Calculations on Mg3Sc2SiO8 in #8 with DFT (r2SCAN) yield a volume of 11 Å³ per atom.

Calculations on the (010) surface plane of Sc6GeTe5 in #12 (film thickness 18.3 Å) with DFT (r2SCAN) yield a surface energy of 0.6 J/m².

Calculations on the (100) surface of BaNi2Ga2 in I4/mmm (10.4 Å film) with r2SCAN+rVV10 yield a density of states within about 0.2 eV of the Fermi level of 0.651 states/eV per atom.

Calculations on VMoRu in #129 with r2SCAN+D3(BJ) yield a formation energy of -0.1 eV per atom.